Simulation summary

La2Hf2O5Se2 (1 0 1) surface (I4/mmm), film 4.0 angstroms in thickness by r2SCAN+rVV10 -> ionization potential (IP) 5.2 eV
ordered In0.6Al0.4P (0 1 0) surface (Cm), film 8.1 angstroms in thickness by vdW-DF3-opt1 -> ionization potential (IP) 5.6 eV
Hf2ZrVSe8 (P2/m) by HSE06+D3(BJ) -> largest local spin magnetic moment μ_spin 1.799 μB
Ti2Pt3Cu3 (R32), Zn-for-Pt substitution, 1 out of 12 by DFT-PBEsol -> average DOS within approximately ±0.4 eV of the Fermi level 0.331 states/eV per atom
wolframite-type GaTaO4 (P2/c), Se substituting for Ga, 1 in 4 by DFT-r2SCAN -> net spin magnetization integrated over the cell 1 μB
Lu4Te3SO3 (C2) by DFT (LDA) -> computed band gap E_g 0.6 eV
YPt5As (P4/mmm), Sn-for-As substitution, 1 out of 4 by DFT-r2SCAN -> average DOS within approximately ±0.4 eV of the Fermi level 0.214 states/eV per atom
BaAu2GeS2Se2 (P2_12_12) by SCAN (remark: doubtful: it includes the strain energy of another functional's geometry) -> E_form -0.8 eV atom⁻¹
Mo2C (R-3m) by DFT-HSE06 -> computed band gap E_g 0.0 eV [lab value: MoC0.5 (alloy, β, hexagonal, P63/mmc): band gap = 0 eV (a metal, no gap)]
HfTaS2Te2, 2D sheet by r2SCAN+rVV10 -> average DOS within approximately ±0.4 eV of the Fermi level 0.420 states/eV per atom
K4AuCuAs2 (C2/m), Sr-for-K substitution, 1 out of 16 by Hartree-Fock (remark: doubtful: the k-mesh, or the interpolation on it, may be too coarse) -> net spin magnetization integrated over the cell 1 μB
AuCu3-type UPb3 (Pm-3m) by DFT (LDA) (remark: not the ground state) -> average DOS within approximately ±0.4 eV of the Fermi level 2.075 states/eV per atom, spin polarization near the Fermi level 61.72 %, largest local spin magnetic moment μ_spin 2.180 μB [lab value: ordered moment = 1.7 μB (AuCu3 type, for U, neutron diffraction or Mössbauer)]
ordered Ta0.25Nb0.75Al3 (P2/m), neutral Nb-on-Al antisite (site 6 of 6), 32-atom supercell, elemental reference states by DFT-PBEsol -> formation energy 1.3 eV
Fe2AgAl3 (P4/mmm) by MACE-MPA-0 (machine-learned potential) -> mean atomic volume 13 Å³/atom
Ti2ZnSn (P4/mmm), neutral Zn vacancy, 32-atom supercell, elemental reference states by DFT-HSE06 (remark: doubtful: it includes the strain energy of another functional's geometry) -> formation energy 2.0 eV
KRb2TiCl6 (R-3) by PET-OMat-S (machine-learned potential) -> bulk elastic modulus 16 GPa
CaCuPtGe2 (I-4m2), Na-for-Ca substitution, 1 out of 5 by DFT-r2SCAN -> average DOS within approximately ±0.4 eV of the Fermi level 0.412 states/eV per atom
Ba2TaS2Se2 (I4/mmm), neutral Se vacancy, 35-atom cell by DFT-HSE06 -> average DOS within approximately ±0.4 eV of the Fermi level 0.366 states/eV per atom
Pd2Ga2Al (P-3m1) by PET-OMat-S (machine-learned potential) -> wavenumber of the lowest-lying optical phonon at the Brillouin zone centre (negative if imaginary) 99.78 cm-1
PdAgSn2, (11-20) film, about 10 Å thick by DFT-r2SCAN -> workfunction 4.5 eV
Ga2PSb (P1), neutral Ga-on-Sb antisite (site 1 of 2), 32-atom cell, from the pure elements by DFT-r2SCAN -> formation energy 1.4 eV
Cd3ZnSe2Te2 (Amm2), neutral Cd-on-Te antisite, cell size N_atoms = 32 by DFT (LDA) -> computed largest E_g near the Fermi energy 0.311 eV, computed HOMO-LUMO gap 0.311 eV
ZrMoS2Te2 (P3m1), neutral S vacancy (next to 3 Zr), cell size N_atoms = 24 by r2SCAN+rVV10 -> mean outward relaxation of the nearest neighbours around the defect 0.238 Å, largest atomic shift in the host crystal 0.433 Å
KIn2ClBr2 (I4/mmm) by DFT-PBEsol -> electron effective mass m* 0.30 m0